Calculated properties

* fcc gold, ε_[001] = -3%, uniaxial: DFT (PBEsol) resistivity times mean free path, ρλ (in the basal plane) 8.284 10⁻¹⁶ Ω m², resistivity times mean free path, ρλ (along c) 8.566 10⁻¹⁶ Ω m²